Computed values

NbRuSi (No. 216) by GGA-PBEsol -> lowest zone-center optical phonon frequency (negative if imaginary) 201.3 cm⁻¹